DFT results

Within DFT-r2SCAN, Y2AgZn2 in C2/m is found to have a Fermi-level DOS projected onto Y 4d orbitals (per eV per Y atom) of 0.97, a Fermi-level DOS projected onto Ag 4d orbitals (per eV per Ag atom) of 0.048 and a Fermi-level DOS projected onto Zn 3d orbitals (per eV per Zn atom) of 0.010. Zr2MnAu in P4/mmm was studied in DFT-r2SCAN, where its formation energy equals -0.3 eV/atom. Within DFT-r2SCAN, Pd4Au3 in C2/m is found to have a number of 4d electrons per palladium atom in filled states of 9.4, an occupied Pd 4d band center relative to the Fermi level of -2.03 eV, a number of 5d electrons per gold atom in filled states of 9.7 and an occupied Au 5d band center relative to the Fermi level of -3.98 eV. Within DFT-r2SCAN, PdPt2Be3 in P-3m1 is found to have a number of 4d electrons per palladium atom in filled states of 9.2, an occupied Pd 4d band center relative to the Fermi level of -4.37 eV, a number of 5d electrons per platinum atom in filled states of 8.9 and an occupied Pt 5d band center relative to the Fermi level of -4.59 eV. LiPbAuSe2 in P2/c was studied in r²SCAN+rVV10, where its energy above the hull (EAH) equals 67 meV/atom, its energy of cohesion equals 3.43 eV/atom, its D_calc equals 7.75 g/cm³ and its formation energy with SOC equals -0.594 eV/atom. Ba8InGe2 in C2/m was studied in DFT-r2SCAN, where its number of 4s electrons per germanium atom in filled states equals 1.8, its occupied Ge 4s band center relative to the Fermi level equals -7.60 eV, its number of 4p electrons per germanium atom in filled states equals 4.3 and its occupied Ge 4p band center relative to the Fermi level equals -1.44 eV. Tc2Br8F in P-1 was studied in r²SCAN+rVV10, where its average Bader volume of Tc equals 13.2 Å³, its average Bader volume of Br equals 33.2 Å³ and its average Bader volume of F equals 13.1 Å³. Within r²SCAN+rVV10, C13H10ClNO in P-1 is found to have an elastic constant C11 of 26.0 GPa, an elastic constant C12 of 12.6 GPa, an elastic constant C13 of 6.2 GPa, an elastic constant C22 of 16.2 GPa, an elastic constant C23 of 5.4 GPa and an elastic constant C33 of 43.0 GPa.